Calculated properties

Within MACE-MPA-0 (machine-learned potential), zinc-blende tantalum mononitride (space group F$\bar{4}$3m, cubic) is found to have an energy relative to the WC-type phase of 239.7 meV per atom.